compound & system & functional & remark & result \\
\hline
CH2CH(a) → C2H2(a) + H(a) on the Ir(100) facet & - & harmonic transition-state theory on rev-vdW-DF2 & this method missed its lab check on barriers & log10 of the forward rate constant in s⁻¹ at 200 °C 10.6; log10 of the forward rate constant in s⁻¹ at 300 °C 11.0; log10 of the forward rate constant in s⁻¹ at 400 °C 11.4; log10 of the site-normalized backward rate constant in s⁻¹ at unit coverages, 300 °C 4.0 \\
the reaction Si3H8* + Br* → SiH3SiH2SiH2* + HBr* on Si-terminated NbSi2(10-12) precovered with 6.5 Br per nm² & 1.53 nm² cell & harmonic transition-state theory on rev-vdW-DF2 & this method missed its lab check on clean surfaces' barriers; the surface itself rearranges; an adsorbed state may be short-lived; the layer rearranges into a higher form than its reference, and a lower one may exist; only an estimate, as no saddle converged & log10 of the forward rate constant in s⁻¹ at 200 °C, per site at unit coverages -9.6; log10 of the forward rate constant in s⁻¹ at 300 °C, per site at unit coverages -5.9; log10 of the forward rate constant in s⁻¹ at 400 °C, per site at unit coverages -3.3; log10 of the site-normalized backward rate constant in s⁻¹ at unit coverages, 300 °C -1.2 \\